Simulation summary

## amorphous-phase In2O3, O atom (bonded to 4 In; 2.80 Å from the defect) at interstitial H (charge -1; as H on metal; nearest metals In at 2.0 Å, In at 2.1 Å, In at 2.4 Å, In at 2.8 Å and In at 3.3 Å)
DFT-r2SCAN results
remark: such values missed their lab check; a learned potential made the glass; usually not the lowest form at this charge
¹⁷O quadrupolar coupling constant C_Q: -2.85 MHz
electric field gradient asymmetry parameter: 0.87